According to hybrid DFT (HSE06), ZrGe2S5Te [Cm] has a computed band gap of 1.16 eV.